r²SCAN+rVV10 predicts that tetragonal calcium gold antimonide Ca8AuSb5 [I-4] has a distance to the next valence band of 0.00 eV.